Calculated properties

GGA-PBEsol predicts that Rb3NbSe4 [I-43m] has a lowest optical phonon at the zone centre (negative if imaginary) of 37.97 cm⁻¹, a mean electronic relative permittivity of 4.387, a long-wavelength refractive index (mean over directions) of 2.095 and a birefringence (extraordinary less ordinary index) of 0.000. SevenNet-0 (machine-learned potential) gives Sn2GeSi5 [P-42m] a lowest optical phonon at the zone centre (negative if imaginary) of 88.37 cm⁻¹. GGA-PBEsol predicts that Mg3Zn2O5 [R-3m] (at 4 GPa) has a lowest optical phonon at the zone centre (negative if imaginary) of 97.00 cm⁻¹, a mean lattice thermal conductivity at 300 K of 11.68 W/(m K), a lattice thermal conductivity across the c axis at 300 K of 13.62 W/(m K), a lattice thermal conductivity along the c axis at 300 K of 7.780 W/(m K) and a mean lattice thermal conductivity at 300 K with a single isotope of each element of 12.04 W/(m K). PET-OMAD-S (machine-learned potential) gives Na4AuBr3 [Cmmm] a lowest optical phonon at the zone centre (negative if imaginary) of 33.54 cm⁻¹. DFT-LDA predicts that SrAg5 [P6/mmm] (+3% biaxial strain in the (11-20) plane) has a lowest optical phonon at the zone centre (negative if imaginary) of 44.62 cm⁻¹. HSE predicts that TaZn3 [P4/mmm] has a lowest optical phonon at the zone centre (negative if imaginary) of 104.5 cm⁻¹. GGA-PBEsol gives BeAg2SnS4 [I-42m] a lowest optical phonon at the zone centre (negative if imaginary) of 50.22 cm⁻¹. GGA-PBEsol predicts that SrB2S4 [Cccm] has a lowest optical phonon at the zone centre (negative if imaginary) of 51.90 cm⁻¹, a mean electronic relative permittivity of 5.136, a mean lattice thermal conductivity at 300 K of 7.699 W/(m K), a mean lattice thermal conductivity at 300 K with a single isotope of each element of 7.906 W/(m K) and a long-wavelength refractive index (mean over directions) of 2.266. HSE predicts that Co2IrSi3 [P4/mmm] (on the lattice of Ru2IrSi3) has a lowest optical phonon at the zone centre (negative if imaginary) of 58.12 cm⁻¹. PET-OMAD-S+D3(BJ) (machine-learned potential) gives InSe [R-3m] a lowest optical phonon at the zone centre (negative if imaginary) of 25.07 cm⁻¹. r²SCAN predicts that AcCuTeO6 [P312] (+3.6% shear strain between [11-20] and [0001]) has a lowest optical phonon at the zone centre (negative if imaginary) of 86.96 cm⁻¹. SevenNet-l3i5 (machine-learned potential) gives Ta5V [Cmmm] (+2.25% biaxial strain in the (010) plane, other dimensions held) a lowest optical phonon at the zone centre (negative if imaginary) of 65.24 cm⁻¹. MACE-MPA-0 (machine-learned potential) gives TaRuPtNi [Pmmm] a lowest optical phonon at the zone centre (negative if imaginary) of 98.22 cm⁻¹. rVV10 predicts that SeO2 [Pmc21] (+3% uniaxial strain along [010]) (remark: doubtful: it relaxed to a cell whose proportions differ from the given one's by over 8%) has a lowest optical phonon at the zone centre (negative if imaginary) of 28.92 cm⁻¹. HSE predicts that FeCu2Al4 [I4/mmm] has a lowest optical phonon at the zone centre (negative if imaginary) of 123.0 cm⁻¹. MACE-MPA-0 (machine-learned potential) gives V2Fe [P-3m1] a lowest optical phonon at the zone centre (negative if imaginary) of 189.2 cm⁻¹. vdW-DF-C09 gives Ca3SeC3 [Cmmm] a lowest optical phonon at the zone centre (negative if imaginary) of 25.58 cm⁻¹. r²SCAN gives zircon gadolinium vanadate a lowest optical phonon at the zone centre (negative if imaginary) of 88.37 cm⁻¹. GGA-PBEsol gives Ba2TiMnSe6 [P-3m1] (remark: not the ground state) a lowest optical phonon at the zone centre (negative if imaginary) of -44.16 cm⁻¹. PET-OMat-S (machine-learned potential) gives MgAuCuSn [F-43m] a lowest optical phonon at the zone centre (negative if imaginary) of 66.37 cm⁻¹. PET-OMAD-S (machine-learned potential) gives CdZn2Se3 [P3m1] (at 4.5 GPa) a lowest optical phonon at the zone centre (negative if imaginary) of 29.74 cm⁻¹. GGA-PBEsol gives CsSe [P-6m2] a lowest optical phonon at the zone centre (negative if imaginary) of 51.39 cm⁻¹. DFT-LDA gives PbClI [P3m1] (on the lattice of CaClI) a lowest optical phonon at the zone centre (negative if imaginary) of 88.33 cm⁻¹. r²SCAN gives Ca2SSe [P4/mmm] a lowest optical phonon at the zone centre (negative if imaginary) of 102.7 cm⁻¹, a mean electronic relative permittivity of 4.832, a mean lattice thermal conductivity at 300 K of 13.01 W/(m K), a lattice thermal conductivity across the c axis at 300 K of 13.70 W/(m K), a lattice thermal conductivity along the c axis at 300 K of 11.61 W/(m K) and a mean lattice thermal conductivity at 300 K with a single isotope of each element of 13.74 W/(m K).